formula, symmetry, system, functional, remark, total magnetic moment per cell [Bohr magnetons]
tetragonal Mo-Fe-Ir compound MoFeIr6, P4/mmm, "neutral Mo vacancy, 32 atoms/cell", DFT (PBEsol), not the ground state; doubtful, 11.93